Computed values

r2SCAN+rVV10 predicts that the TaSe3(001) [P21/m]/HfO2(100) [P42/nmc] interface, fit 3 (remark: this method failed a lab check: work of separation) has a work of separation W_sep of 0.538 J/m².
r2SCAN+rVV10 predicts that the BaZrO3(110) [Pm-3m]/CaMg2Sb2(0001) [P-3m1] interface has a work of separation W_sep of 0.994 J/m², a closest atomic contact across the interface of 1.94 Å and an interfacial dipole of -0.460 eV.
r2SCAN+rVV10 predicts that the MgGeP2(001) [I-42d]/Al2O3(100) [C2/m] interface has a work of separation W_sep of 0.620 J/m², a closest atomic contact across the interface of 2.13 Å and an interfacial dipole of 0.353 eV.
r2SCAN+rVV10 gives the Al(100) [Fm-3m]/VRh3(100) [Pm-3m] interface a work of separation W_sep of 5.26 J/m², a closest atomic contact across the interface of 2.44 Å and a contact potential difference Φ(film) − Φ(substrate) of -0.314 eV.
r2SCAN+rVV10 gives the BaO2(110) [I4/mmm]/BaTiF6(11-20) [R-3m] interface a work of separation W_sep of 0.431 J/m², a closest atomic contact across the interface of 2.59 Å and an interfacial dipole of -1.52 eV.
r2SCAN+rVV10 gives the Rb2P3(001) [Fmmm]/TaON(11-1) [P21/c] interface a work of separation W_sep of 0.388 J/m², a closest atomic contact across the interface of 2.92 Å and an interfacial dipole of -2.97 eV.
r2SCAN+rVV10 gives the ZrIr3(111) [Pm-3m]/Nb2O5(100) [C2/c] interface (remark: this method failed a lab check: work of separation) a work of separation W_sep of 1.98 J/m².
r2SCAN+rVV10 predicts that the RbHoS2(0001) [R-3m]/CdBr2(0001) [P63mc] interface has a work of separation W_sep of 0.220 J/m², a closest atomic contact across the interface of 3.65 Å and an interfacial dipole of -2.21 eV.
r2SCAN+rVV10 predicts that the La2BiO2(101) [I4/mmm]/Ag(100) [Fm-3m] interface, fit 2 has a work of separation W_sep of 1.09 J/m², a closest atomic contact across the interface of 2.70 Å and a contact potential difference Φ(film) − Φ(substrate) of -0.825 eV.
r2SCAN+rVV10 gives the CaNb2O6(110) [Pbcn]/ZnS(100) [F-43m] interface, fit 2 a work of separation W_sep of 0.666 J/m², a closest atomic contact across the interface of 1.98 Å and an interfacial dipole of -0.502 eV.
r2SCAN+rVV10 predicts that the PbSe(110) [Fm-3m]/La2Zr2O7(110) [Fd-3m] interface has a work of separation W_sep of 0.450 J/m², a closest atomic contact across the interface of 2.29 Å and an interfacial dipole of 0.611 eV.
r2SCAN+rVV10 predicts that the Bi2MgO6(110) [P42/mnm]/BaTiO3(010) [Amm2] interface has a work of separation W_sep of 1.48 J/m², a closest atomic contact across the interface of 2.10 Å and an interfacial dipole of 1.52 eV.
r2SCAN+rVV10 predicts that the Tl2PtCl6(111) [Fm-3m]/MoTe2(0001) [P63/mmc] interface has a work of separation W_sep of 0.320 J/m², a closest atomic contact across the interface of 3.73 Å and an interfacial dipole of 0.500 eV.
r2SCAN+rVV10 predicts that Pm-3m ScPt(111) on P63/mmc WS2(0001) (remark: this method failed a lab check: work of separation) has a work of separation W_sep of 0.934 J/m².
r2SCAN+rVV10 predicts that Fd-3m TiW(111) [bcc (111)] on C2/c CaGa4O7(20-1) (remark: this method failed a lab check: work of separation) has a work of separation W_sep of 3.93 J/m².
r2SCAN+rVV10 predicts that the WSe2(0001) [P63/mmc]/Ca3SiO(110) [Pnma] interface has a work of separation W_sep of 0.578 J/m², a closest atomic contact across the interface of 2.61 Å and an interfacial dipole of 1.51 eV.